DFT results

Compound, Space group, Case, Method, Remark, Result
LaPdIrGe2, I-4m2, -, r²SCAN, -, formation energy -0.81 eV per atom
Pb4SSe2Te, P4/mmm, "+1% biaxial strain in the (001) plane, other dimensions held", GGA-PBEsol, -, "energy relative to the unstrained cell 2.315 meV/atom; mean in-plane stress, positive in tension 1.268 GPa"
trigonal Li3YSb2, P-3m1, -, WC, -, density of states within about 0.2 eV of the Fermi level 0.066 states/eV per atom
rhombohedral InGa4P5, R3m, +1% strain applied along the [0001] axis, r²SCAN, -, lattice constant a 3.909 Å; lattice constant c 48.63 Å; density 4.247 g/cm³; mean distance to the nearest neighbour 2.384 Å; shortest distance from Ga to its first shell of neighbours 2.361 Å; longest distance from Ga to its first shell of neighbours 2.389 Å
rhombohedral Mg2Ga3AlO8, R3m, -, r²SCAN, -, lattice constant a 5.844 Å; lattice constant c 14.27 Å; density 4.871 g/cm³; mean distance to the nearest neighbour 1.902 Å; shortest distance from O to its first shell of neighbours 1.826 Å; longest distance from O to its first shell of neighbours 2.077 Å
monoclinic Pb5S3Se2, C2/m, -, GGA-PBEsol, -, shear modulus (Hill average) 31.58 GPa; Young's modulus (Hill average) 80.01 GPa; Poisson's ratio (Hill average) 0.267; longitudinal speed of sound in a polycrystal 3.522 km/s; transverse speed of sound in a polycrystal 1.986 km/s
monoclinic BaSr2Zn3O6, C2, 4.5 GPa, PET-OMAD-S (machine-learned potential), -, volume 14.8 Å³ per atom
monoclinic Sr6SeTe3S2, C2, -, GGA-PBEsol, -, formation energy -1.91 eV per atom
monoclinic NaLiH4O2BrI, Pm, 8 GPa, r²SCAN, without LO-TO splitting, highest zone-center phonon frequency 3511 cm⁻¹
rhombohedral HgCu3S3Te, R3m, -, r²SCAN, -, calculated band gap 0.00 eV
orthorhombic WSi5C6, C222, -, GFN1-xTB (tight binding), -, lowest optical phonon at the zone centre (negative if imaginary) 98.70 cm⁻¹
monoclinic Cd4Zn2Se3STe2, C2, -, HSE, -, volume 28.2 Å³ per atom